Computed values

1. amorphous In-Ga-Zn oxide (In:Ga:Zn = 2:1:1), Ga atom (bonded to 4 O at 1.85 to 1.93 Å), defect-free, quenched sample 4: LAK on r²SCAN geometries (remark: such values missed their lab check; a learned potential made the glass) quadrupole coupling C_Q of ⁷¹Ga 14.4 MHz
2. La7Ir3 in P63mc, r2SCAN structure: r²SCAN + SOC + Boltzmann transport with a constant mean free path (remark: the same calculation in r2SCAN missed its lab check) ordinary weak-field Hall coefficient at 295 K (negative if electron-like) (field along a) 5.43 ×10⁻¹⁰ m³/C, ordinary weak-field Hall coefficient at 295 K (negative if electron-like) (field along c) -4.84 ×10⁻¹⁰ m³/C, ordinary weak-field Hall coefficient at 295 K (negative if electron-like) (averaged over directions) 2.01 ×10⁻¹⁰ m³/C